Simulation summary

SnCdAu2S3Te (Cm); r²SCAN+SOC; D(E) averaged from about 0.2 eV below to about 0.2 eV above EF 0.042 states/eV per atom
AlRu2Sc3 (P4/mmm); optPBE-vdW; D(E) averaged from about 0.2 eV below to about 0.2 eV above EF 0.523 states/eV per atom
AuVZr (P4/nmm), pressure: 2.5 GPa; WC; D(E) averaged from about 0.2 eV below to about 0.2 eV above EF 1.057 states/eV per atom
Mn3VNb2 (P4/mmm), +3% biaxial (110) strain at constant perpendicular cell length; HSE06 hybrid DFT; D(E) averaged from about 0.2 eV below to about 0.2 eV above EF 0.222 states/eV per atom; strain energy per atom 39.22 meV/atom; avg. in-plane stress (+ = tension) 14.91 GPa
ZnPtSr2 (R3m); DFT (PBEsol); D(E) averaged from about 0.2 eV below to about 0.2 eV above EF 0.589 states/eV per atom; mean carrier speed at the Fermi energy 4.842 10⁵ m/s
LaAuSi2 (R-3m), on the lattice of LaRhSi2; DFT (PBEsol); D(E) averaged from about 0.2 eV below to about 0.2 eV above EF 0.172 states/eV per atom; mean carrier speed at the Fermi energy 5.330 10⁵ m/s; Drude plasma energy ħω_p averaged over directions 2.568 eV; unscreened plasma energy in the basal plane 2.683 eV; unscreened plasma frequency along c 2.320 eV; direction-averaged resistivity scaling figure of merit (ρ0λ) 43.60 10⁻¹⁶ Ω m²
Ga2Hf (P6/mmm); r²SCAN+SOC; D(E) averaged from about 0.2 eV below to about 0.2 eV above EF 0.135 states/eV per atom
PbMnSc (P63/mmc); r²SCAN+rVV10; D(E) averaged from about 0.2 eV below to about 0.2 eV above EF 0.844 states/eV per atom; spin polarization ratio near the Fermi energy -48.70 %; maximum spin magnetic moment on a single atom 3.919 μ_B
Rh2Al2Sn (P-3m1); r²SCAN+SOC; D(E) averaged from about 0.2 eV below to about 0.2 eV above EF 0.400 states/eV per atom
Ti4C5 (I4/m), in the Ti4N5 lattice; MS-B86bl; D(E) averaged from about 0.2 eV below to about 0.2 eV above EF 0.346 states/eV per atom
Sn2Co2Ni (P3m1); HSE03; D(E) averaged from about 0.2 eV below to about 0.2 eV above EF 0.383 states/eV per atom; modulus of rigidity (Hill average) 71.65 GPa; polycrystalline Young's modulus (Hill) 185.9 GPa; single-crystal elastic constant C11 267.8 GPa; single-crystal elastic constant C12 143.7 GPa; single-crystal elastic constant C13 61.28 GPa
InIr2Sc3 (P4/mmm); vdW-DF3-opt1; D(E) averaged from about 0.2 eV below to about 0.2 eV above EF 0.416 states/eV per atom
Mo3AlGa2Sb3 (Fmm2), -0.8% biaxial strain in the (100) plane; HSE06 hybrid DFT; D(E) averaged from about 0.2 eV below to about 0.2 eV above EF 0.053 states/eV per atom; strain energy per atom 2.745 meV/atom; avg. in-plane stress (+ = tension) -3.301 GPa
VZr5 (C2/m); DFT-LDA; D(E) averaged from about 0.2 eV below to about 0.2 eV above EF 1.431 states/eV per atom
NiB (Pnma); DFT (PBEsol); D(E) averaged from about 0.2 eV below to about 0.2 eV above EF 0.396 states/eV per atom; total energy with respect to the Cmcm structure 4.44 meV/atom
PbPd2Mn (Fm-3m); AM05; D(E) averaged from about 0.2 eV below to about 0.2 eV above EF 0.481 states/eV per atom; mean carrier speed at the Fermi energy 6.227 10⁵ m/s; spin polarization ratio near the Fermi energy -13.03 %; maximum spin magnetic moment on a single atom 3.872 μ_B
AlCa3O (Pm-3m), ε_[110] = +0.5%, uniaxial; HSE06 hybrid DFT; D(E) averaged from about 0.2 eV below to about 0.2 eV above EF 0.508 states/eV per atom
TaNiSb (P63/mmc); DFT-LDA (remark: doubtful); D(E) averaged from about 0.2 eV below to about 0.2 eV above EF 0.676 states/eV per atom
Ag2Zn6B (Fm-3m); HSE06 hybrid DFT (remark: doubtful); D(E) averaged from about 0.2 eV below to about 0.2 eV above EF 0.319 states/eV per atom
Al4Cu3Ni (P4/mmm); r²SCAN+rVV10; D(E) averaged from about 0.2 eV below to about 0.2 eV above EF 0.214 states/eV per atom
Al2N (R-3m); vdW-DF-cx; D(E) averaged from about 0.2 eV below to about 0.2 eV above EF 0.175 states/eV per atom
V5Si (Cmmm); DFT (PBEsol); D(E) averaged from about 0.2 eV below to about 0.2 eV above EF 0.957 states/eV per atom; modulus of rigidity (Hill average) 62.64 GPa; polycrystalline Young's modulus (Hill) 170.4 GPa; Drude plasma energy ħω_p averaged over directions 3.379 eV; direction-averaged resistivity scaling figure of merit (ρ0λ) 12.08 10⁻¹⁶ Ω m²; νH 0.360
Ga3ZnTi2 (R-3m), in the Zr2ZnGa3 lattice; HSE06 hybrid DFT; D(E) averaged from about 0.2 eV below to about 0.2 eV above EF 0.471 states/eV per atom
CuTaTi (P4/nmm), in the TiWCu lattice; HSE06 hybrid DFT; D(E) averaged from about 0.2 eV below to about 0.2 eV above EF 0.684 states/eV per atom